Calculated properties

- Sn7Ge2Si7 (space group P3m1), under an applied pressure of 3 GPa: GGA-PBEsol volume per atom 25.0 Å^3/atom
- InAlAsSb (space group P3m1), under biaxial strain of -0.75% in the (10-10) plane: SevenNet-0 (machine-learned potential) volume per atom 29.7 Å^3/atom